Ba5SrPd4Cd4 (C2/m, No. 12) was studied in PBEsol (remark: doubtful: it relaxed to a cell whose proportions differ from the given one's by over 8%), where its mixing enthalpy with respect to Immm Ba3Pd2Cd2 and Immm Sr3Pd2Cd2 equals 3.140 meV/atom.